Simulation summary

Calculations on BaPdCdGa in R3m, rhombohedral (-1% uniaxial strain parallel to [0001]) with DFT-PBEsol yield a min. optical phonon freq. at Γ (imag. as negative) of 66.03 cm^-1.
With DFT (r2SCAN), we obtain for SrAgO$_{2}$ in P4/mmm, tetragonal a min. optical phonon freq. at Γ (imag. as negative) of 98.87 cm^-1.